First-principles data

Crystal & Space group & Method & Result \\
\hline
ZrInGa₂ & P4/mmm, No. 123 & DFT (r2SCAN) & 4d-projected electron count per Zr site in the occupied bands 3.3; normalized first moment of the occupied Zr 4d projected density of states about EF -2.67 eV; 5s-projected electron count per In site in the occupied bands 1.0; normalized first moment of the occupied In 5s projected density of states about EF -6.44 eV; 5p-projected electron count per In site in the occupied bands 2.0; normalized first moment of the occupied In 5p projected density of states about EF -4.38 eV \\
9R polytype of BaIrO₃ & R3̄m, No. 166 & DFT (r2SCAN) & 5p-projected electron count per Ba site in the occupied bands 5.9; normalized first moment of the occupied Ba 5p projected density of states about EF -12.45 eV; 5d-projected electron count per Ir site in the occupied bands 6.7; normalized first moment of the occupied Ir 5d projected density of states about EF -4.23 eV; 2p-projected electron count per O site in the occupied bands 5.0; normalized first moment of the occupied O 2p projected density of states about EF -4.29 eV \\
TiIr₂ & Cmmm, No. 65 & DFT (r2SCAN) & 3d-projected electron count per Ti site in the occupied bands 2.8; normalized first moment of the occupied Ti 3d projected density of states about EF -2.50 eV; 5d-projected electron count per Ir site in the occupied bands 7.9; normalized first moment of the occupied Ir 5d projected density of states about EF -3.28 eV \\
VAgAu₆ & P4/mmm, No. 123 & DFT (r2SCAN) & 3d-projected electron count per V site in the occupied bands 3.8; normalized first moment of the occupied V 3d projected density of states about EF -1.23 eV; 4d-projected electron count per Ag site in the occupied bands 9.9; normalized first moment of the occupied Ag 4d projected density of states about EF -4.52 eV; 5d-projected electron count per Au site in the occupied bands 9.7; normalized first moment of the occupied Au 5d projected density of states about EF -4.43 eV \\